## BiIn7Sb2Te6 in P1
HSE results
calculated E_g: 0.9 eV

## ZnPdO3 in R3c, start: r²SCAN, carriers: electrons
G₀W₀@r2SCAN results
m_e* (G0W0, lightest direction): 0.98 m_0
G₀W₀ conduction-band effective mass in the heavy-mass direction: 2.10 m_0
assured electron density-of-states effective mass (G0W0): 2.96 m_0
n-type Fermi surface complexity factor N_v*K* from G0W0: 3.9
assured N_v*K* for electrons from one-shot GW: 3.9

## zirconium disilicide in P42/nmc, (101) facet
r²SCAN results
work function Φ: 4.5 eV
experimental value: ZrSi2 (Cmcm): work function = 3.9 eV (approximate mid-value of reported values)

## Sn2SiS4 in P21
r2SCAN+rVV10 results
density: 3.83 g cm⁻³
signed distance to the hull of all other phases (positive above): 11 meV per atom
E_coh per atom: 4.05 eV per atom
experimental value: Sn2SiS4 (monoclinic, P21/c): density = 3.869 g/cm³ (X-ray density)

## KNaTa2Si4O14 in Pc
r²SCAN results
bulk modulus B_0: 88 GPa

## BiGa2Ge4SbTe12 in P1, temperature: 600, bands: hse06, carriers: holes, doping: 19
strained cells' levels (r2SCAN, without spin-orbit coupling) results
DP constant for holes: 1.7 eV

## Zn4TeO7 in F-43m
r²SCAN results
magnetic moment: 0.0 μ_B/atom

## HfTaP2 in P63/mmc, (10-10) surface
r²SCAN results
E_surf: 0.9 J/m²

## Ga3B17N18 in Amm2
an independent-particle absorption spectrum (r2SCAN, shifted to HSE06's gap) results
calculated absorption onset relative to the band gap: 0.06 eV
589 nm birefringence: 0.303
index of refraction n for 589 nm light: 1.72

## Pd5GaAs in P4/mmm, (111) surface
r²SCAN results
E_surf: 1.4 J/m²

## Co6Al5Si in Cmmm
r²SCAN results
bulk modulus B_0: 193 GPa

## In6Ga in Pbcm
r²SCAN results
density: 7.07 g cm⁻³
Fermi-level density of states: 0.39 per eV per atom

## half-Heusler titanium nickel tin in F-43m
phonons at Γ and the response to a field (r2SCAN) results
static dielectric constant used in AMSET: 28.5
effective polar optical phonon energy ħω_po: 36 meV

## BaSr2SnSeS3 in Cm
r2SCAN+rVV10 results
density: 4.33 g cm⁻³
E_coh per atom: 4.62 eV per atom

## BSBr in P212121
r2SCAN+rVV10 results
formation energy per atom: -0.5 eV per atom

## γ-sulfur in P2/c
HSE06+D3 results
magnetic moment: 0.0 μ_B/atom

## Tm5Mg2S8 in I4/mmm
r²SCAN results
formation energy per atom: -2.1 eV per atom

## RaIn4S7 in Pc
r²SCAN results
elastic shear modulus: 11 GPa
Young's modulus: 30 GPa

## KN3H in P1
HSE results
calculated E_g: 4.1 eV

## silicon monoselenide in Cmc21
r2SCAN+D4 results
elastic shear modulus: 20 GPa
Young's modulus: 48 GPa

## Nb4BAs3 in P63/mmc, spin-orbit: if heavy
r2SCAN with the coupling to phonons results
r2SCAN electronic specific heat coefficient γ, including any spin-orbit correction: 5.14 mJ/(mol K²)

## CsTaWO6 in Ima2
r²SCAN results
elastic shear modulus: 71 GPa
Young's modulus: 175 GPa

## YTa2O5N in Pna21
r²SCAN results
magnetic moment: 0.0 μ_B/atom

## Cu2Hg2AsI3 in P-4m2
r²SCAN results
density: 6.60 g cm⁻³
signed distance to the hull of all other phases (positive above): 82 meV per atom
E_coh per atom: 2.06 eV per atom